DFT results

formula; space group; system; method; result; expt.
monoclinic In4SeS; C2/m; -; DFT (PBEsol); calculated band gap 0.00 eV; -
rhombohedral FeCr3Nb2; R-3m; Ti-on-Nb substitution (TiNb), 1 in 8; DFT (PBEsol); substitution energy -0.35 eV; -
cubic Te (tellurium); Pm-3m; (001) face, 9.5 Å film; r²SCAN+D3(BJ)+SOC; calculated band gap 0.00 eV; bulk Te (P3121): band gap 0.32 eV (300 K, direct)
tetragonal Na2CrO4 (sodium chromate); I-42m; (100) face, 5.5 Å film; WC; ionization potential 6.10 eV; -